{"formula": "short-circuited RhAl(110)/wurtzite GaN(0001)/RhAl(110) capacitor", "case": "8 cation planes in the film, lattice mismatch taken up by straining the CsCl-type RhAl, sharp-interface monodomain model", "xc": "PBEsol with a finer k-mesh on r²SCAN+rVV10 geometries", "remark": "the same calculation in HSE06 missed its lab check; the electrode is strained by up to 7.4%; in GaN, electron barriers came out too high and hole barriers too low", "electron barrier height for polarization directed away from the interface [eV]": 0.42, "Schottky barrier for electrons ΦBn (P toward the contact) [eV]": 1.11, "hole injection barrier at the electrode from which the polarization points away [eV]": 1.48, "p-type SBH (polarization into the interface) [eV]": 0.79}
{"formula": "short-circuited Re(0001)/Hf₀.₅Zr₀.₅O₂(001)/Re(0001) capacitor with a polar Pca2_1 film", "case": "hcp rhenium strained onto a cation-ordered film of 8 cation planes, sharp-interface monodomain model, polarization relative to the cubic CaF₂-type structure", "xc": "LDA on r²SCAN+rVV10 geometries", "remark": "the same calculation in HSE06 missed its lab check; the electrode is strained by up to 5.5%", "electron barrier height for polarization directed away from the interface [eV]": 1.39, "Schottky barrier for electrons ΦBn (P toward the contact) [eV]": 1.90, "hole injection barrier at the electrode from which the polarization points away [eV]": 2.63, "p-type SBH (polarization into the interface) [eV]": 2.12}
{"formula": "tetragonal PbTiO₃(001) film (space group P4mm) between two short-circuited SrO-terminated SrRuO₃(001) electrodes", "case": "17 cation layers, TiO₂-terminated, -2% biaxial strain, cubic perovskite SrRuO₃ strained to match the film, abrupt interfaces, single domain", "xc": "RPBE on r²SCAN+rVV10 geometries", "remark": "the same calculation in HSE06 missed its lab check; sensitive to spin; carriers spilled into the film in r2SCAN+rVV10, so barriers and fields reflect a pinned band edge, not the interface", "electron barrier height for polarization directed away from the interface [eV]": 1.53, "Schottky barrier for electrons ΦBn (P toward the contact) [eV]": -0.47, "hole injection barrier at the electrode from which the polarization points away [eV]": 0.17, "p-type SBH (polarization into the interface) [eV]": 2.17}
{"formula": "a shorted capacitor of polar (Pca21) ZrO2 (001) between V(110) electrodes", "case": "8 cation planes thick, bcc V strained to fit the film, abrupt single-domain model, polarization counted from cubic fluorite", "xc": "LDA on r²SCAN+rVV10 geometries", "remark": "the same calculation in HSE06 missed its lab check; a band edge is near the Fermi level in r2SCAN+rVV10, so carriers may spill into the film", "electron barrier height for polarization directed away from the interface [eV]": 0.69, "Schottky barrier for electrons ΦBn (P toward the contact) [eV]": 0.22, "hole injection barrier at the electrode from which the polarization points away [eV]": 3.12, "p-type SBH (polarization into the interface) [eV]": 3.59}
{"formula": "wurtzite Al₀.₆₇Sc₀.₃₃N(0001) film sandwiched between V-terminated VN(111) electrodes under short-circuit conditions", "case": "8 cation planes in the film, cation-ordered with zigzag chains of the minority species, lattice mismatch taken up by straining the rock-salt VN, sharp-interface monodomain model", "xc": "RPBE on r²SCAN+rVV10 geometries", "remark": "the same calculation in HSE06 missed its lab check; an electrode reconstructed", "electron barrier height for polarization directed away from the interface [eV]": 0.67, "Schottky barrier for electrons ΦBn (P toward the contact) [eV]": 1.40, "hole injection barrier at the electrode from which the polarization points away [eV]": 2.31, "p-type SBH (polarization into the interface) [eV]": 1.58}
{"formula": "a shorted capacitor of tetragonal (P4mm) BaTiO3 (001) between Rh-ended RhAl(001) electrodes", "case": "17 cation planes thick, ending in BaO, CsCl-type RhAl strained to fit the film, abrupt single-domain model", "xc": "spin-polarized r²SCAN+rVV10 on geometries relaxed without spin", "remark": "the same calculation in HSE06 missed its lab check; the electrode is strained by up to 5.7%", "electron barrier height for polarization directed away from the interface [eV]": 0.43, "Schottky barrier for electrons ΦBn (P toward the contact) [eV]": 0.46, "hole injection barrier at the electrode from which the polarization points away [eV]": 1.80, "p-type SBH (polarization into the interface) [eV]": 1.77}
{"formula": "short-circuited CoAl(110)/wurtzite GaN(0001)/CoAl(110) capacitor", "case": "8 cation planes in the film, lattice mismatch taken up by straining the CsCl-type CoAl, sharp-interface monodomain model", "xc": "spin-polarized r²SCAN+rVV10 on geometries relaxed without spin", "remark": "the same calculation in HSE06 missed its lab check; sensitive to spin; in GaN, electron barriers came out too high and hole barriers too low", "electron barrier height for polarization directed away from the interface [eV]": 0.44, "Schottky barrier for electrons ΦBn (P toward the contact) [eV]": 1.46, "hole injection barrier at the electrode from which the polarization points away [eV]": 1.86, "p-type SBH (polarization into the interface) [eV]": 0.84}
{"formula": "a shorted capacitor of tetragonal (P4mm) KNbO3 (001) between VN(001) electrodes", "case": "17 cation planes thick, ending in KO, rock-salt VN strained to fit the film, abrupt single-domain model, polarity named as it started", "xc": "r²SCAN+rVV10", "remark": "the same calculation in HSE06 missed its lab check; the film lost most of its polarization as it relaxed; carriers spilled into the film in r2SCAN+rVV10, so barriers and fields reflect a pinned band edge, not the interface; rough, as the potential in the film isn't linear", "electron barrier height for polarization directed away from the interface [eV]": -0.52, "Schottky barrier for electrons ΦBn (P toward the contact) [eV]": -0.54, "hole injection barrier at the electrode from which the polarization points away [eV]": 2.45, "p-type SBH (polarization into the interface) [eV]": 2.47}